| formula | space group | system | theory | remark | ω_max(Γ) [1/cm] | measured |
|---|---|---|---|---|---|---|
| Zr5CN4 | C2/m | - | MACE-MPA-0 (machine-learned potential) | without LO-TO splitting | 523 | - |
| niobium(V) oxide | Pmmn | +2% uniaxial strain along [001] | r2SCAN+rVV10 | without LO-TO splitting | 982 | unstrained Nb2O5 (H, P2/m): highest zone-centre phonon 995 cm⁻¹ (298 K) |